Simulation summary

An H on metal at interstitial H (charge -1) in In-Ga-O in the amorphous phase (In:Ga at. ratio 1:1) was studied in LAK on r2SCAN geometries (remark: such values missed their lab check, which had only other elements; a learned potential made the glass; some sites include a lasting rearrangement of the glass; most sites probably have a lower form), where its average absolute value of C_Q(²H) across 32 sites equals 0.072 MHz, its minimum magnitude of the ²H quadrupolar coupling constant C_Q over 32 sites equals 0.033 MHz, its highest absolute value of C_Q(²H) across 32 sites equals 0.109 MHz, its ²H C_Q magnitude std. dev. (1σ, 32 sites) equals 0.022 MHz, its mean magnitude of the nuclear quadrupole coupling constant C_Q of ²H over the 3 sites bonded to 2 Ga equals 0.074 MHz and its mean magnitude of the nuclear quadrupole coupling constant C_Q of ²H over the 4 sites bonded to 1 In equals 0.059 MHz.
Within r²SCAN, an H on metal at interstitial H (charge -1) in amorphous In-Ga-Zn-O (In:Ga:Zn = 1:4:1) (remark: such values missed their lab check, which had only other elements; a learned potential made the glass; some sites include a lasting rearrangement of the glass; most sites probably have a lower form) is found to have an average absolute value of C_Q(²H) across 32 sites of 0.067 MHz, a minimum magnitude of the ²H quadrupolar coupling constant C_Q over 32 sites of 0.030 MHz, a highest absolute value of C_Q(²H) across 32 sites of 0.116 MHz, a ²H C_Q magnitude std. dev. (1σ, 32 sites) of 0.021 MHz, a mean magnitude of the nuclear quadrupole coupling constant C_Q of ²H over the 6 sites bonded to 1 Ga of 0.075 MHz and a mean magnitude of the nuclear quadrupole coupling constant C_Q of ²H over the 7 sites bonded to 2 Ga of 0.089 MHz.
An H on metal at interstitial H (charge -1) in amorphous In-Ga-Zn-O (In:Ga:Zn = 5:1:6) was studied in LAK on r2SCAN geometries (remark: such values missed their lab check, which had only other elements; a learned potential made the glass; some sites include a lasting rearrangement of the glass; most sites probably have a lower form), where its mean abs(C_Q) of ²H over 3 sites coordinated by 1 In and 2 Zn equals 0.059 MHz and its mean magnitude of the nuclear quadrupole coupling constant C_Q of ²H over the 6 sites bonded to 2 Zn equals 0.054 MHz.